DFT results

When Sc4AgCu2Ga (space group R-3m) is calculated with r2SCAN+D3(BJ), the atomic volume is 17.8 Å3/atom.

When a (110)-oriented Ta₅Pt surface (space group C2/m, monoclinic) (12.7 Å film) is calculated with HSE06, the work function is 3.73 eV.

When SrCu₂AsSb (space group P4/nmm, tetragonal) is calculated with r2SCAN, the unit cell dimension a is 4.457 angstrom, the unit-cell parameter c is 10.34 angstrom, the crystal density is 6.651 g cm⁻³, the avg. NN distance rNN is 2.717 angstrom and the shortest interatomic distance is 2.500 angstrom.

In the lab, undoped Ga2S3 (Cc) shows a band gap of 2.8 eV. When Bi(S) (site 2 of 3) in alpha′-gallium(III) sulfide (space group Cc, monoclinic) (1 in 18) is calculated with PBEsol (remark: doubtful), the calculated largest Eg near the Fermi energy is 0.595 eV.